Computed values

Rb2Ag2HgCl6 (R-3m) | r2SCAN+rVV10 | ab-plane hole mass: 1.4 m_0 | mh* (∥ c): 7.2 m_0